formula	space group	case	functional	remark	result
Cd2H3F	Pn-3m	-	r²SCAN	-	hole effective mass mh* harmonically averaged over directions 0.378 m₀; ω_max(Γ) of the simulation cell 1006 cm⁻¹
W2S2SeTe	P3m1	neutral tungsten vacancy (V_W) (next to 3 S and 3 Te), 24-atom supercell	DFT-LDA	-	calculated highest occupied to lowest unoccupied eigenvalue gap 0.000 eV
Nb2VN3	Pmn21	(100) surface, 7.3 Å film	PET-MAD-S 1.6 (machine-learned potential)	-	specific surface energy 3.24 J/m^2
Al4InGaN6	Cm	-	GGA-PBEsol	-	average distance d_avg from Al to the 4 nearest atoms 1.896 angstrom; average distance d_avg from In to the 4 nearest atoms 2.142 angstrom
Ni4GeSi	Pmn2_1	-	r²SCAN	-	density of states within about 0.4 eV of the Fermi energy 0.416 states/eV per atom
NbVO5 (010) surface	Cm	film thickness 3.7 Å	HSE03	-	calculated bandgap 3.48 eV
GaSb3SeTe5	Pm	-	r²SCAN	doubtful: it includes the strain energy of another functional's geometry	formation energy -0.18 eV/atom
CuCrS2 (11-20) surface	R3m	film thickness 6.9 Å	r²SCAN	-	ionisation energy 5.05 eV